Within GGA-PBEsol, In in fcc Cu at the Σ = 11 symmetric tilt boundary, GB plane (113), rotation axis [11̄0] (area per solute atom of 0.85 nm²) (remark: the same calculation in r2SCAN missed its lab check) is found to have an E_seg,min (from a bulk Cu substitutional site, negative if bound) of -0.39 eV.